DFT results

*SiHCl3 → *SiCl3 + *H over Rh(100) | optB88-vdW//rev-vdW-DF2 (remark: the same calculation in rev-vdW-DF2 missed its lab check; it probably has a faster way to split; the saddle is mainly another motion than the bond's breaking) | activation energy (Ea) relative to the adsorbed reactant state 0.12 eV | ETS − E(gas-phase reactant) -0.58 eV
the reaction CHC* → CH* + C* on Al/Ru-terminated RuAl(110) | r²SCAN+rVV10//rev-vdW-DF2 (remark: the same calculation in rev-vdW-DF2 missed its lab check; the slab's lower magnetic state isn't used) | activation energy (Ea) relative to the adsorbed reactant state 1.16 eV
the reaction Ru(EtCp)(dmpd)* → Ru(EtCp)* + dmpd* on Ru(10-15) precovered with 5.9 CO per nm², 1.69 nm² cell, dmpd: 2,4-dimethylpentadienyl | rev-vdW-DF2 (remark: this method missed its lab check on clean surfaces' barriers; the barrier may be too high, as the path starts above the reactants' lowest state; only an estimate, as no saddle converged) | activation energy (Ea) relative to the adsorbed reactant state 0.57 eV
elementary step CH3CH2OH* → CH3CHOH* + H* on Mo(110) precovered with 2.3 cyclopentadienyl groups per nm², A = 1.75 nm² | optB88-vdW//rev-vdW-DF2 (remark: the same calculation in rev-vdW-DF2 missed its lab check on clean surfaces' barriers) | activation energy (Ea) relative to the adsorbed reactant state 0.94 eV | Ea of the reverse step, with the products adsorbed apart as the reference 1.28 eV
the reaction Ir(CH2CHCH2)3* → Ir(CH2CHCH2)2(CH2CCH2)* + H* on Ir(111) precovered with 5.0 CH3C per nm², 1.61 nm² cell | RPBE//rev-vdW-DF2 (remark: the barrier may be too low, as DFT didn't follow the whole path; the reactant is unbound in this method, so this means little) | activation energy (Ea) relative to the adsorbed reactant state 0.56 eV